## La$_{4}$O$_{4}$Se$_{2}$S (Amm2, No. 38)
DFT (r2SCAN) results
largest component of the Pockels tensor: 10.3 pm/V
max. electro-optic FOM (n³r): 253 pm/V
maximum electro-optic figure of merit n³r/ε (ε along the field): 18.7 pm/V

## wurtzite CuI (P63mc)
r2SCAN and r2SCAN+rVV10 results
largest component of the Pockels tensor: 1.24 pm/V
max. electro-optic FOM (n³r): 17.2 pm/V
maximum electro-optic figure of merit n³r/ε (ε along the field): 2.52 pm/V

## LiZnSb (F-43m)
DFT (r2SCAN) results
largest component of the Pockels tensor: 8.09 pm/V
max. electro-optic FOM (n³r): 356 pm/V
maximum electro-optic figure of merit n³r/ε (ε along the field): 19.6 pm/V
refractive index n: 3.529

## RhSbTe (P2$_{1}$3, No. 198)
DFT (r2SCAN) results
largest component of the Pockels tensor: 0.32 pm/V
max. electro-optic FOM (n³r): 36.1 pm/V
maximum electro-optic figure of merit n³r/ε (ε along the field): 1.22 pm/V
refractive index n: 4.813

## SrAgInF$_{6}$ (strontium silver indium fluoride) (P4$_{2}$nm, No. 102)
DFT (r2SCAN) results
largest component of the Pockels tensor: 0.41 pm/V
max. electro-optic FOM (n³r): 1.36 pm/V
maximum electro-optic figure of merit n³r/ε (ε along the field): 0.25 pm/V

## La3AlS6 (Cmc21)
r2SCAN and r2SCAN+rVV10 results
largest component of the Pockels tensor: 1.49 pm/V
max. electro-optic FOM (n³r): 20.0 pm/V
maximum electro-optic figure of merit n³r/ε (ε along the field): 1.57 pm/V

## CaSbF$_{5}$ (Cc, No. 9)
DFT (r2SCAN) results
largest component of the Pockels tensor: 3.75 pm/V
max. electro-optic FOM (n³r): 13.2 pm/V
maximum electro-optic figure of merit n³r/ε (ε along the field): 1.69 pm/V

## Ba$_{8}$PtSi$_{2}$O$_{14}$ (C2/m, No. 12)
DFT (r2SCAN) results
largest component of the Pockels tensor: 0.00 pm/V
max. electro-optic FOM (n³r): 0.00 pm/V
maximum electro-optic figure of merit n³r/ε (ε along the field): 0.00 pm/V

## ZnIn2Te2Se2 (P1)
r2SCAN and r2SCAN+rVV10 results
largest component of the Pockels tensor: 6.34 pm/V
max. electro-optic FOM (n³r): 147 pm/V
maximum electro-optic figure of merit n³r/ε (ε along the field): 13.1 pm/V

## Sr$_{3}$Mo$_{2}$N$_{6}$ (strontium molybdenum nitride) (Imm2, No. 44)
DFT (r2SCAN) results
largest component of the Pockels tensor: 8.09 pm/V
max. electro-optic FOM (n³r): 149 pm/V
maximum electro-optic figure of merit n³r/ε (ε along the field): 7.51 pm/V

## Sr3CaSn4O12 (Pm)
DFT (r2SCAN) results
largest component of the Pockels tensor: 0.39 pm/V
max. electro-optic FOM (n³r): 3.06 pm/V
maximum electro-optic figure of merit n³r/ε (ε along the field): 0.18 pm/V

## silver copper sulfide (Cmcm, No. 63)
DFT (r2SCAN) results
largest component of the Pockels tensor: 0.00 pm/V
max. electro-optic FOM (n³r): 0.00 pm/V
maximum electro-optic figure of merit n³r/ε (ε along the field): 0.00 pm/V